Computed values

When [La(HO2)2(OH)(H2O)3](aq) (roughly dodecahedral, singlet, ligand bound by 2 O and 2 OH, protonated at coordinated O ×2; ligand, in any protonation state: peroxide) is calculated with B3LYP-D4/C-PCM with 12 explicit outer waters, the average La–O(ligand) bond length is 2.471 Å, the mean bond length from La to the ligand's OH is 2.634 Å, the average lanthanum–hydroxide bond distance is 2.479 Å, the average La–OH₂ bond length is 2.680 Å, the number of H-bonds donated to outer-shell waters is 8 and the number of H-bonds accepted by the solute from the outer waters is 7.